DFT results

According to DFT (r2SCAN), Ti4MoN4 (I4/m) has a calculated band-gap energy of 0.0 eV.